Computed values

HISS gives a Si dangling bond (backed by three Si, a centre of the Pb family) with added SH near the interface of Si₄O₅N₂ on (001)-oriented Si (located in Si, interface 1 at a distance of 0.9 Å) (remark: one site in one model; the site was built around H, so may be tight; a lower structure may be missing; not checked against measurements) an E_bind (>0 = bound) relative to free SH•, charge 0 before and after of 1.11 eV, a ΔEb (positive if bound) relative to a free SH radical for EF = E_VBM(Si) of 1.11 eV, a SH binding energy vs. the free radical, positive when bound, EF at Si mid-gap of 1.11 eV and an Eb (>0 bound, free SH radical reference) with EF at the CBM of Si of 1.11 eV.

HSE06 hybrid DFT predicts that V_O with SH added, near the amorphous Al₂O₃/amorphous InGaZnO₄ interface (z = 0.6 Å into amorphous Al₂O₃, with z = 0 at interface 1) (remark: one site in one model; a lower structure may be missing; the passivant doesn't stay bonded at the defect; the defect moves or rebonds away from this site; includes a wider rearrangement of the stack; its depth differs with its charge; not checked against measurements) has an energy cost of removing the bound SH as a free radical when εF lies at the valence band maximum (VBM) of amorphous InGaZnO₄ of 4.25 eV.